Calculated properties

formula, space group, case, method, remark, result
Au4MgTi, -, "thin film exposing the (010) face, t_film ≈ 9 Å, surface ∥ parent {001}_tet, Hg replacing the outermost Au", PBEsol, -, DOS within ~0.2 eV of E_F 0.802 states/eV per atom
Zr4NiGe, I422, "(100) surface, 13.0 Å film", HSEsol, -, DOS within ~0.2 eV of E_F 0.854 states/eV per atom
FeGaPt3(010) surface, C2/c, 21.7 Å thick film, HSE06, -, DOS within ~0.2 eV of E_F 0.337 states/eV per atom; spin polarization ratio near the Fermi energy -18.95 %; highest spin magnetic moment among all atomic sites 3.680 μB
CuGaIrZn, -, "thin film exposing the (100) face, thickness ≈ 10 Å, Au substituted for the outermost Cu", LDA, doubtful, DOS within ~0.2 eV of E_F 0.406 states/eV per atom
CrRh3, -, "thin film exposing the (100) face, thickness ≈ 8 Å, V substituted for the outermost Cr", r2SCAN, doubtful, DOS within ~0.2 eV of E_F 1.183 states/eV per atom; spin polarization ratio near the Fermi energy 11.06 %; highest spin magnetic moment among all atomic sites 2.880 μB
Ag2AsSe3, Imm2, -, r2SCAN, -, DOS within ~0.2 eV of E_F 0.431 states/eV per atom
AuZr8(110) surface, I4/mmm, 13.5 Å thick film, r2SCAN, -, DOS within ~0.2 eV of E_F 1.445 states/eV per atom
Sb3Y2Zr(001) surface, I4/mmm, 9.0 Å thick film, PBEsol, -, DOS within ~0.2 eV of E_F 0.362 states/eV per atom
Ir3Y2Zr(10-10) surface, P63/mmc, 9.8 Å thick film, LDA, -, DOS within ~0.2 eV of E_F 0.705 states/eV per atom
Sc2PdCu2, P4/mbm, -, PBEsol, -, DOS within ~0.2 eV of E_F 0.815 states/eV per atom
Ga3Ge2La3Pd, P-62m, -, HSE06, -, DOS within ~0.2 eV of E_F 0.331 states/eV per atom
Co2AgCu, R3m, -, TM, -, DOS within ~0.2 eV of E_F 0.551 states/eV per atom; mean carrier speed at the Fermi energy 5.008 10⁵ m/s; spin polarization ratio near the Fermi energy -46.29 %; highest spin magnetic moment among all atomic sites 1.758 μB
Pd5Au4Bi, P4/mmm, "(110) surface, 9.5 Å film", r2SCAN, -, DOS within ~0.2 eV of E_F 0.493 states/eV per atom
SSe5Sn2Ta, Cm, "2D form, layer count 2", rVV10, -, DOS within ~0.2 eV of E_F 0.221 states/eV per atom
Ag5F4S(110) surface, I4/m, 11.0 Å thick film, vdW-DF-cx, -, DOS within ~0.2 eV of E_F 0.458 states/eV per atom
Ta5Pd, Cmmm, "(010) surface, 6.7 Å film", PBEsol, doubtful, DOS within ~0.2 eV of E_F 1.278 states/eV per atom
Au2Cu5Pd4(100) surface, C2/m, 6.4 Å thick film, optB88-vdW, doubtful, DOS within ~0.2 eV of E_F 0.443 states/eV per atom
MgScZr, P4/nmm, "(001) surface, 13.4 Å film", TASK, -, DOS within ~0.2 eV of E_F 0.859 states/eV per atom
Hf2N3Y(11-20) surface, P-3m1, 6.5 Å thick film, PBEsol, -, DOS within ~0.2 eV of E_F 0.534 states/eV per atom
BaP2Pt2Y(11-20) surface, P-3m1, 4.1 Å thick film, PBEsol, doubtful, DOS within ~0.2 eV of E_F 0.339 states/eV per atom
Co3MoW2(110) surface, Pmm2, 8.5 Å thick film, HSE06, -, DOS within ~0.2 eV of E_F 0.766 states/eV per atom
Co8Au, I4/mmm, "(001) surface, 3.5 Å film", HSE06, "doubtful: the cells may be in different spin or electronic states, so their differences needn't come from the stated change", DOS within ~0.2 eV of E_F 0.263 states/eV per atom; spin polarization ratio near the Fermi energy 23.14 %; highest spin magnetic moment among all atomic sites 2.160 μB
TiNb3CN3, R3m, "(11-20) surface, 7.7 Å film", optB88-vdW, -, DOS within ~0.2 eV of E_F 0.414 states/eV per atom
CuPd8Si2(001) surface, Immm, 17.1 Å thick film, PBEsol, -, DOS within ~0.2 eV of E_F 0.477 states/eV per atom